Computed values

Within r2SCAN, Fe2Al3Sn [#227] is found to have a V/N of 14.7 Å³/atom.